First-principles data

- O8 Si2 Ta1 Y1 (I-4): RPBE (remark: doubtful: it includes the strain energy of another functional's geometry) formation energy per atom -2.77 eV atom⁻¹
- Ag2CdGeSe4 (P1): AM05 (remark: doubtful: it includes the strain energy of another functional's geometry) formation energy per atom -0.27 eV atom⁻¹